Calculated properties

optB88-vdW//r2SCAN+rVV10 gives the reaction Ru(tmm)(CO)3 → Ru(tmm)(CO)2* + CO* (Ru(tmm)(CO)3 = tricarbonyl(trimethylenemethane)ruthenium) at a full inhibitor layer of 1-hexyne (bound by BuCCH → C6H9* + ½ H2; 5.6 per nm²), less one molecule per cell, on clean TiN(100) surface (1.78 nm² of surface per supercell) (remark: not checked against measurements; from a constrained structure, not a true saddle; the top may be a constrained point on the way into the layer) a saddle-point energy relative to the isolated reactants of -0.03 eV and a ΔE_TS = E_TS(with inhibitor) − E_TS(without inhibitor), best site on each surface of 0.54 eV.
ωB97M-V//r2SCAN+rVV10 gives the reaction [C2H4S2]H* + Ru(EtCp)2 → [C2H4S2]Ru(EtCp)* + EtCpH (Ru(EtCp)2 = bis(ethylcyclopentadienyl)ruthenium) at a full inhibitor layer of 1,2-ethanedithiol (bound by ethanedithiol + NH2* → C2H5S2* + NH3; 3.4 per nm²), less one molecule per cell, on a-Si₃N₄ surface bearing 4.3 NH₂ groups and 4.3 NH groups per nm² (1.16 nm² of surface per supercell) (remark: not checked against measurements; a lower path may exist; its edge-sharing tetrahedra may be unusually reactive; one patch of a glass that a learned potential made; the reference layer relaxed to a lower form; the slab has a lower form) a saddle-point energy relative to the isolated reactants of 1.27 eV and an activation barrier from the adsorbed state of 2.23 eV.
HSE06-D3(BJ)//r2SCAN+rVV10 predicts that the reaction O-H* + HfCp(NMe2)3 → O-Hf(NMe2)3* + CpH (HfCp(NMe2)3 = (cyclopentadienyl)tris(dimethylamido)hafnium) on hydroxylated m-HfO₂(1̄11) (2.3 terminal OH/nm², 2.3 bridging OH/nm²) (1.31 nm² of surface per supercell) (remark: not checked against measurements) has a net reaction energy with reactants and products at infinite separation of -1.88 eV.
transition-state theory on r2SCAN+rVV10 predicts that the reaction MoO2Cl2 → MoOCl2* + O* at a full inhibitor layer of pyridine (bound by pyridine → C5H4N* + ½ H2; 4.6 per nm²) on Mo (110), bare (supercell area 1.54 nm², p_gas = 10 Pa) (remark: not checked against measurements; from a constrained structure, not a true saddle; other bonds change too; the adsorbed precursor is ionized, so this holds only at about one per cell; the inhibitors move aside, over an unknown barrier; the rate leaves out the wait in a deeper state, so may be far too fast; the top may be a constrained point on the way into the layer; the top may be too high; with estimated vibrations) has a log10(r_net / s⁻¹) per site at 550 °C, competing reactions neglected of 3.7.
transition-state theory on r2SCAN+rVV10 predicts that bis(ethylcyclopentadienyl)ruthenium adsorbed on a full inhibitor layer of butanethiol (bound by BuSH → C4H9S* + ½ H2; 7.0 per nm²), less one molecule per cell, on Rh (111), bare (0.99 nm² of surface per supercell) (remark: not checked against measurements; r2SCAN+rVV10's magnetism here may be an artefact; the reference layer relaxed to a lower form; with estimated vibrations) has an Arrhenius desorption activation energy of the intact molecule at 250 °C of 0.60 eV, a log10 of the desorption prefactor of the molecularly adsorbed species in s⁻¹ at 250 °C of 18.2, a common logarithm of k_des in s⁻¹ for the molecularly adsorbed species leaving intact at 150 °C of 11.0 and a common logarithm of k_des in s⁻¹ for the molecularly adsorbed species leaving intact at 250 °C of 12.4.
r2SCAN+rVV10 gives Mo(CO)6 adsorbed on α-cristobalite SiO2(101) with 4.9 OCH3 per nm² (1.63 nm² cell) (remark: not checked against measurements; a lower, reacted state exists) an adsorption energy of the intact molecule, negative when bound of -0.52 eV.
rev-vdW-DF2//r2SCAN+rVV10 predicts that the reaction HfCl4 → HfCl4* (between the inhibitors) at a full inhibitor layer of (dimethylamino)dimethyl(octyl)silane (bound by SiMe2(nOct)(NMe2) → SiC12H28N* + ½ H2; 1.9 per nm²), less one molecule per cell, on Ru (0001), bare (1.57 nm² of surface per supercell) (remark: not checked against measurements; the inhibitors move aside, over an unknown barrier; the reference layer relaxed to a lower form; the top may be a constrained point on the way into the layer) has a saddle-point energy relative to the isolated reactants of -0.57 eV.
transition-state theory on ωB97M-V//r2SCAN+rVV10 gives the reaction Ru(dmbd)(CO)3 → Ru(dmbd)(CO)2* + CO (Ru(dmbd)(CO)3 = tricarbonyl(2,3-dimethylbutadiene)ruthenium) on (2×1)-reconstructed Si(100) with each dimer capped by one OH and one H (OH groups all on the same side of the row) (supercell area 1.18 nm², p_gas = 10 Pa) (remark: r2SCAN+rVV10 missed its lab check on sticking probabilities; with estimated vibrations) an Arrhenius parameter E_a for the rate constant from the adsorbed state at 250 °C of 1.62 eV, a base-10 logarithm of the unimolecular rate constant from the adsorbed state in s⁻¹ at 250 °C of -2.4, a log10(k_rev/s⁻¹) at 250 °C of 8.4 and a log10 of the reaction probability per impingement at T = 250 °C of -14.6.